Calculated properties

At the r²SCAN+U level, BaCoTeO6 [P6322] shows a volume of 14.4 Å³ per atom. At the GGA-PBE level, KPdBi2 [P4/nmm] shows a volume of 33.1 Å³ per atom. At the r²SCAN+rVV10 level, BaHfTe3 [P63/mmc] shows a volume of 34.2 Å³ per atom. According to r²SCAN, NaPd3Si2 [Imm2] has a volume of 16.3 Å³ per atom. At the r²SCAN+D4 level, ArAs2 [P-3m1] shows a volume of 30.6 Å³ per atom. According to GGA-PBE, CsKNaSb [P-6m2] has a volume of 57.1 Å³ per atom. At the r²SCAN+U level, FeRhO3 [R3m] shows a volume of 10.7 Å³ per atom. At the r²SCAN+rVV10 level, LaZrI6 [P2/m] shows a volume of 42.5 Å³ per atom. At the GGA-PBE level, AgNdS2 [P21/c] shows a volume of 22.2 Å³ per atom. At the r²SCAN level, GdU2O6F [Aem2] shows a volume of 12.3 Å³ per atom. At the r²SCAN level, caesium hexabromoniobate(V) (CsNbBr6) [F-43m] shows a volume of 39.6 Å³ per atom. At the r²SCAN level, LiHgO [I4/mmm] shows a volume of 17.0 Å³ per atom.